Simulation summary

We ran r²SCAN on the (10-1) surface of Sb2O(SO4)2 [C2/c] and found that its surface energy is 0.2 J/m2.
We ran r²SCAN on the (001) surface plane of Co₇Ni₈Ga [P4/mmm] and found that its surface energy is 2.0 J/m2.
We ran r²SCAN on the (101̄1) surface plane of YGa₂ [P6/mmm] and found that its surface energy is 1.1 J/m2.
When the (112̄) surface plane of Fe₂CoNi [P2/m] is calculated with r²SCAN, the surface energy is 2.3 J/m2.
We ran r²SCAN on the (001) surface plane of Y₄Co₃Ga₁₆ [P4/mmm] (spin-paired calculation) and found that its surface energy is 1.1 J/m2.
We ran r2SCAN+rVV10 on the (213̄0) surface plane of ordered Cd₀.₂₅Zn₀.₇₅Se [P6₃mc] and found that its surface energy is 0.5 J/m2.
We ran r2SCAN+rVV10 on the (101̄7) surface plane of CaMgTe₂ [R3̄m] and found that its surface energy is 0.5 J/m2.
When the (11-23) surface of Cu2Ta4O11 [R-3c] is calculated with r2SCAN+U (remark: perhaps lowered by a distortion), the surface energy is 1.0 J/m2.